{"compound": "bare TiN(100) slab", "system": "reaction [C4H9S]* + W(CO)6 → [C4H9S]W(CO)5* + CO at a full inhibitor layer of butanethiol (bound by BuSH → C4H9S* + ½ H2; 5.6 per nm²), less one molecule per cell,, 1.78 nm² surface unit cell, gas-phase pressure of 10 Pa", "method": "transition-state theory on optB88-vdW//r2SCAN+rVV10", "remark": "not checked against measurements; a higher saddle may lie on the way; an unconfirmed saddle; the reference layer relaxed to a lower form; with estimated vibrations", "log10 of the reaction probability per collision (250 °C)": -29.6}